DFT results

1. orthorhombic AlBNP (Pmm2, orthorhombic), uniaxially strained by +1.2% along [001]: DFT-HSE06 computed bandgap energy 0.00 eV
2. monoclinic Li2TeIBr5 (Cm, monoclinic), +2% uniaxial deformation along [100], cell otherwise fixed: HSE06+D3 (remark: without LO-TO splitting) highest-frequency Γ mode without LO–TO splitting 259 cm^-1
3. RhPt2Zn4 (I4/mmm): PBEsol+DMFT computed bandgap energy 0.00 eV
4. Mg3Pd4Al2 (P-3m1): BEEF-vdW density of states N(E) averaged over approximately E_F ± 0.2 eV 0.377 states/eV per atom
5. Sr2PdAuN (P4/mmm), on the lattice of Sr2PdCuN: DFT-HSE06 computed bandgap energy 0.00 eV
6. monoclinic NaGaSTe (Cc, monoclinic): DFT-r2SCAN (remark: without LO-TO splitting) highest-frequency Γ mode without LO–TO splitting 358 cm^-1
7. orthorhombic Cu2SiSe3 (Imm2, orthorhombic): DFT-PBEsol cell volume per atom 20.3 Å3/atom
8. W2SiGe (P2/m): PET-OMAD-S (machine-learned potential) cell volume per atom 14.9 Å3/atom
9. tetragonal Hf2NbSn (P4/mmm, tetragonal): DFT-PBEsol bulk modulus B 128 GPa
10. orthorhombic Y2Rh2Cu (Immm, orthorhombic): DFT-HSE06 elastic Debye temperature θ_D 265.6 K
11. orthorhombic Al5P2As3 (Imm2, orthorhombic): DFT-r2SCAN (remark: doubtful) electron effective mass 0.33 m_0
12. cubic BaWF6 (Fm-3m, cubic), +2% uniaxial deformation along [001], cell otherwise fixed: optB88-vdW (remark: doubtful: the average over energy may be far from the value at the Fermi level itself, and can even change the other way) density of states N(E) averaged over approximately E_F ± 0.2 eV 1.953 states/eV per atom
13. tetragonal PtNiCu6 (P4/mmm, tetragonal): MACE-MPA-0 (machine-learned potential) shear modulus (VRH average) 57.90 GPa, VRH-averaged elastic modulus E 154.1 GPa, elastic stiffness constant C11 192.6 GPa, elastic stiffness constant C12 130.2 GPa, elastic stiffness constant C13 132.5 GPa, elastic stiffness constant C33 185.6 GPa
14. trigonal ScCu3Ga2O6 (P-3m1, trigonal), using the ScCu3In2O6 cell parameters: evGW0@r2SCAN computed lowest direct band-gap energy E_dir 2.412 eV
15. trigonal In4N3As (P3m1, trigonal): DFT-r2SCAN (remark: without LO-TO splitting) highest-frequency Γ mode without LO–TO splitting 540 cm^-1
16. CuSnAsSe (R3m): DFT-PBEsol (remark: without LO-TO splitting) highest-frequency Γ mode without LO–TO splitting 240 cm^-1